Calculated properties

r²SCAN run on Li7AlTa2O10 (P-1) finished: volume per atom = 8.9 Å³ per atom
r²SCAN run on RhLiO2 (Fd-3m, no. 227) finished: net spin moment = 0.00 μB per atom
r2SCAN+D4 run on Al3GaSb4 (I-42m, no. 121) finished: ρ_calc = 4.57 g/cc
Our DFT code (PBEsol) run on HfO2: polar orthorhombic HfO2 with 1 La and 2 O added, and 1 Hf removed, in charge state −1, structure c88095 finished: E − E_start = -0.44 eV
VASP (PBE) and PyCCE run on diamond NV⁻ (back-site Si, ¹³C abundance 0.8%, ²⁹Si abundance 7%) at strain ε = (0, 0, +1)% finished: isotropic hyperfine coupling of ¹³C at C1 = 102 MHz, nuclear-spin memory qubits per defect center = 0.295, T2* = 2.97 µs, spin-echo decoherence time T2 = 1.23 ms
r2SCAN+rVV10 run on CoRbS2 (C2/c, no. 15) finished: volume per atom = 25.1 Å³ per atom
r²SCAN run on SiC: 4H-SiC with 1 C, 2 N and 1 P added, and 3 Si removed, structure fa2999 finished: E − E_start = -14.27 eV
r2SCAN+rVV10 run on Mo5B2As (I4/mcm, no. 140) finished: heat of formation = -0.31 eV/atom